LDA predicts that Y₂Ni₆AlTl₃ (C2/m) (remark: doubtful: it includes the strain energy of another functional's geometry) has an energy of mixing from YNi3Al2 and YNi3Tl2 in the Cmmm structure of 1.088 meV/atom.